Computed values

When RaPdCl5 (Immm) is calculated with r2SCAN+rVV10, the mean electron mass is 0.16 electron masses.